H_i in cubic yttria (charge +1, atom: Y with 6 O at 2.17 to 2.68 Å, 3.7 Å from the defect) was studied in HSE06 ΔSCF on r2SCAN geometries (remark: such values missed their lab check, which had only other elements), where its Y 3d core-level shift relative to the same site in the perfect crystal equals 0.57 eV and its ΔE_B(Y 3d) relative to the perfect-crystal Y site average equals 0.54 eV.